{"compound": "hexagonal AlN", "space_group": "#186", "system": "(10-10) cleavage through a layer of substitutional Te on N sites, hexagonal wurtzite, tellurium sheet concentration 1.62 atoms per nm² or 1 for every 4 primitive 2D cells, uncharged cell, split between atomic planes spaced 1.79 Å, each surface exposing both Al and N", "method": "PBEsol on rescaled r²SCAN geometries", "remark": "not checked against measurements", "change in the work of rigid separation from the pure host value, per tellurium atom [eV]": -4.68, "ideal cleavage strength (rigid separation, estimated at the opening where the r2SCAN stress peaks) [GPa]": 35.8, "estimated change in peak cohesive stress (σ_max − σ_max,pure)/σ_max,pure at the r2SCAN peak-traction opening [%]": -15.1}